Simulation summary

r²SCAN predicts that rhombohedral InAl3As2Sb2 in #160 (-3% biaxial strain in the (0001) plane) has a lowest optical-branch frequency at the BZ center (negative for an imaginary mode) of 40.96 cm^-1.

HSE06 gives orthorhombic TiRh2 in #65 (-0.5% biaxial strain in the (001) plane) a lowest optical-branch frequency at the BZ center (negative for an imaginary mode) of 91.36 cm^-1.

PBEsol gives orthorhombic ordered WSi0.75Ge1.25 in #44 (at 10 GPa) a lowest optical-branch frequency at the BZ center (negative for an imaginary mode) of 128.1 cm^-1.

PBEsol predicts that trigonal RaSr2Se3 in #164 (+1% biaxial strain in the (11-20) plane) has a lowest optical-branch frequency at the BZ center (negative for an imaginary mode) of 55.83 cm^-1, an average ε_∞ of 5.411 and a long-wavelength refractive index n_∞ averaged over polarisation directions of 2.326.

PBEsol gives tetragonal CuZn2GaTe4 in #121 (+1.6% biaxial strain in the (100) plane, other dimensions held) a lowest optical-branch frequency at the BZ center (negative for an imaginary mode) of 57.01 cm^-1.

PBEsol predicts that tetragonal Nb3Mn2Pd in #123 has a lowest optical-branch frequency at the BZ center (negative for an imaginary mode) of 74.68 cm^-1.

PBEsol predicts that Ba2H3Br in P-3m1 (+1.5% shear strain between [11-20] and [1-100]) has a lowest optical-branch frequency at the BZ center (negative for an imaginary mode) of 69.74 cm^-1, an average ε_∞ of 4.566 and a long-wavelength refractive index n_∞ averaged over polarisation directions of 2.137.

PBEsol predicts that tetragonal ordered MgSe0.5Te0.5 in #122 (-2.4% biaxial strain in the (001) plane) has a lowest optical-branch frequency at the BZ center (negative for an imaginary mode) of 53.83 cm^-1, an average ε_∞ of 5.292, a long-wavelength refractive index n_∞ averaged over polarisation directions of 2.300 and a Δn (n_e − n_o) of 0.019.

r²SCAN gives monoclinic Ir2SbAsSe2 in #4 (-1.5% uniaxial strain along [001]) a lowest optical-branch frequency at the BZ center (negative for an imaginary mode) of 109.1 cm^-1, an average ε_∞ of 15.68 and a long-wavelength refractive index n_∞ averaged over polarisation directions of 3.960.

MACE-MPA-0 (machine-learned potential) gives rhombohedral Na3Ag3Sb2 in #166 (+2% uniaxial strain along [0001]) a lowest optical-branch frequency at the BZ center (negative for an imaginary mode) of 43.52 cm^-1.

PBEsol gives TiAgAl2 in Fm-3m a lowest optical-branch frequency at the BZ center (negative for an imaginary mode) of 156.3 cm^-1.

PBEsol gives In2B2AsBi3 in C2 a lowest optical-branch frequency at the BZ center (negative for an imaginary mode) of 35.04 cm^-1.

PBEsol predicts that rhombohedral MgHfO3 (magnesium hafnate) in #148 has a lowest optical-branch frequency at the BZ center (negative for an imaginary mode) of 128.0 cm^-1, an average ε_∞ of 4.016, a mean phonon thermal conductivity κ_ph at a temperature of 300 K of 8.679 W/(m K), a lattice thermal conductivity perpendicular to the c axis at 300 K of 8.793 W/(m K), a κ_l,avg (300 K, no isotope scattering) of 8.730 W/(m K) and a long-wavelength refractive index n_∞ averaged over polarisation directions of 2.004.

PBEsol gives Hf2ZrVN4 in Pmm2 a lowest optical-branch frequency at the BZ center (negative for an imaginary mode) of 130.4 cm^-1.

PBEsol predicts that trigonal MgGeSnS3 in #156 has a lowest optical-branch frequency at the BZ center (negative for an imaginary mode) of 53.51 cm^-1.

PET-OMat-S (machine-learned potential) predicts that tetragonal Fe5Al4Si in #123 (+3% biaxial strain in the (110) plane, other dimensions held) has a lowest optical-branch frequency at the BZ center (negative for an imaginary mode) of 85.35 cm^-1.

PET-MAD-S 1.6 (machine-learned potential) predicts that Rb2CaCdAs2 in P-4m2 has a lowest optical-branch frequency at the BZ center (negative for an imaginary mode) of 63.28 cm^-1, a mean phonon thermal conductivity κ_ph at a temperature of 300 K of 1.314 W/(m K), a lattice thermal conductivity perpendicular to the c axis at 300 K of 1.515 W/(m K), a lattice thermal conductivity κ_L along c at 300 K of 0.913 W/(m K) and a κ_l,avg (300 K, no isotope scattering) of 1.327 W/(m K).

r²SCAN predicts that antiperovskite Sr3SnO in #221 (-1.6% uniaxial strain along [001]) has a lowest optical-branch frequency at the BZ center (negative for an imaginary mode) of 82.98 cm^-1.

PBEsol predicts that trigonal Ba2SeH2 in #164 (at 2 GPa) has a lowest optical-branch frequency at the BZ center (negative for an imaginary mode) of 75.81 cm^-1, an average ε_∞ of 4.786, a long-wavelength refractive index n_∞ averaged over polarisation directions of 2.188 and a Δn (n_e − n_o) of -0.006.

r²SCAN gives tetragonal SrCr2C2 in #139 (-0.5% biaxial strain in the (001) plane) a lowest optical-branch frequency at the BZ center (negative for an imaginary mode) of 75.33 cm^-1.

PBEsol predicts that cubic MgCoSb in #216 has a lowest optical-branch frequency at the BZ center (negative for an imaginary mode) of 190.7 cm^-1.

HSE06 gives chalcopyrite cadmium germanium diphosphide in #122 (-2% biaxial strain in the (110) plane) a lowest optical-branch frequency at the BZ center (negative for an imaginary mode) of 64.09 cm^-1.

r²SCAN predicts that trigonal CsInW2O8 in #164 (-3% biaxial strain in the (10-10) plane) has a lowest optical-branch frequency at the BZ center (negative for an imaginary mode) of -54.93 cm^-1, an average ε_∞ of 2.770 and a long-wavelength refractive index n_∞ averaged over polarisation directions of 1.664.

r²SCAN predicts that monoclinic ordered Si0.5Sn0.5 in #8 (at 3 GPa) has a lowest optical-branch frequency at the BZ center (negative for an imaginary mode) of 44.31 cm^-1.